First-principles data

According to r2SCAN+rVV10, Ni5RhSe12 (C2/m, no. 12) has an energy of formation of -0.36 eV per atom.